When the WMo2Si6(001) surface (C222, orthorhombic) (6.6 Å film) is calculated with PBE (remark: doubtful: it includes the strain energy of another functional's geometry), the γ_surf is 2.0 J/m².
When the ordered AlP0.6As0.4(100) surface (Imm2, orthorhombic) (5.9 Å film) is calculated with r²SCAN (remark: doubtful: it includes the strain energy of another functional's geometry), the γ_surf is 1.0 J/m².
We ran AM05 on the CsSi(001) surface (Cmcm, orthorhombic) (11.7 Å film) (remark: doubtful: it includes the strain energy of another functional's geometry) and found that its γ_surf is 0.2 J/m².
When the (11-20) surface of EuGaAl2As (P3m1) (6.3 Å film) is calculated with PBEsol, the γ_surf is 0.9 J/m².
We ran PET-OMat-S (machine-learned potential) on the (11-20) surface of HfMoC (P3m1) (7.8 Å film) and found that its γ_surf is 2.6 J/m².
When the (100) surface of HfCoNiSi2 (I-4m2) (7.4 Å film) is calculated with PBEsol (remark: doubtful: the cells may differ in a second way, such as a distortion that only some of them made, so their differences needn't come from the stated change), the γ_surf is 2.6 J/m².
We ran PBE on the Ti2PBr(11-20) surface (P-6m2, hexagonal) (5.1 Å film) and found that its γ_surf is 0.8 J/m².
When the GaAlNP(11-20) surface (P3m1, trigonal) (5.3 Å film) is calculated with PBEsol, the γ_surf is 0.7 J/m².
When the (111) surface of NiSi2 (Fm-3m) (12.6 Å film) is calculated with PBE, the γ_surf is 1.0 J/m².
When the Ge3Si2C(100) surface (Imm2, orthorhombic) (7.3 Å film) is calculated with LDA, the γ_surf is 1.3 J/m².
We ran PBEsol on the VCoNiSi3(11-20) surface (R3m, rhombohedral) (3.8 Å film) and found that its γ_surf is 2.2 J/m².
We ran PBE on the β-CuCl(10-10) surface (13.3 Å film) and found that its γ_surf is -0.1 J/m².
When the Ag2In(11-20) surface (R3m, rhombohedral) (4.5 Å film) is calculated with PBE, the γ_surf is 0.6 J/m².
When the (100) surface of AgCuAs2S2 (Pmn21) (7.8 Å film) is calculated with PBE, the γ_surf is 0.3 J/m².
When the In5Sb4Bi(11-20) surface (R3m, rhombohedral) (9.3 Å film) is calculated with SevenNet-l3i5 (machine-learned potential), the γ_surf is 0.3 J/m².
When the (110) surface of HfIrSi2 (Pmn21) (9.9 Å film) is calculated with PBE, the γ_surf is 1.3 J/m².
When the (11-20) surface of Pb2CGe (R3m) (8.2 Å film) is calculated with PET-MAD-S 1.6 (machine-learned potential), the γ_surf is 0.1 J/m².
When the (010) surface of IrPtO4 (Cmmm) (12.9 Å film) is calculated with PBE+rVV10L (remark: doubtful: it includes the strain energy of another functional's geometry), the γ_surf is 1.4 J/m².
We ran LAK on the rutile GeO2(100) surface (9.0 Å film) (remark: doubtful: it includes the strain energy of another functional's geometry) and found that its γ_surf is 1.2 J/m².
When the TaNbAsP(010) surface (Imm2, orthorhombic) (6.8 Å film) is calculated with r²SCAN (remark: doubtful: it includes the strain energy of another functional's geometry), the γ_surf is 2.6 J/m².
We ran r2SCAN+SOC on the (001) surface of rock-salt TlBr (Fm-3m) (10.2 Å film) (remark: doubtful: it includes the strain energy of another functional's geometry) and found that its γ_surf is 0.1 J/m².
Experiment gives ZnSe (F-43m) a surface energy of 0.6 J/m² ((110) face, fracture energy, fracture experiments). When the hexagonal ZnSe(10-10) surface (3.5 Å film) is calculated with MACE-MPA-0 (machine-learned potential), the γ_surf is 0.2 J/m².
When the (001) surface of manganosite (MnO) (8.9 Å film) is calculated with MACE-MPA-0 (machine-learned potential) (remark: not the ground state), the γ_surf is 0.6 J/m².
We ran Stillinger-Weber (force field) on the ordered Cd0.5Zn0.5Se(11-20) surface (P3m1, trigonal) (8.4 Å film) and found that its γ_surf is 0.8 J/m².
When the GdPd2P2(100) surface (I4/mmm, tetragonal) (8.2 Å film) is calculated with SevenNet-0 (machine-learned potential), the γ_surf is 0.8 J/m².
In experiments on Al2O3 (phase not stated), the mean surface energy is 0.905 J/m² (polycrystal). We ran rigid-ion Morse (force field) on the θ-Al2O3(001) surface (C2/m, monoclinic) (21.9 Å film) and found that its γ_surf is 2.5 J/m².
When the ordered Ta0.5Nb0.5N(11-20) surface (P-6m2, hexagonal) (8.8 Å film) is calculated with LDA, the γ_surf is 3.5 J/m².
When the TiHfCN(11-20) surface (R-3m, rhombohedral) (6.3 Å film) is calculated with MACE-MPA-0 (machine-learned potential), the γ_surf is 2.8 J/m².
We ran r2SCAN+D3(BJ)-ATM on the (11-20) surface of Ga2AsSb (P3m1) (6.3 Å film) and found that its γ_surf is 0.6 J/m².
When the (11-20) surface of Zr2CN (R-3m) (4.9 Å film) is calculated with PET-OMat-S (machine-learned potential), the γ_surf is 3.0 J/m².
We ran r²SCAN on the ordered Cd0.75Zn0.25O(010) surface (C2/m, monoclinic) (8.2 Å film) and found that its γ_surf is 1.5 J/m².
When the antifluorite Li2S(110) surface (Fm-3m, cubic) (4.0 Å film) is calculated with rSCAN, the γ_surf is 0.5 J/m².